formula, space group, case, method, distance from B to O (the 7th nearest O among the neighbors of B and of its starting site) [Å], stretching force constant between B and O (the 7th nearest O among the neighbors of B and of its starting site) [eV/Å²]
monoclinic HfO2, P21/c, "B on Hf's site, charge +3, B relaxed off the site, like an interstitial beside a vacancy", DFT-PBEsol, 3.21, -0.7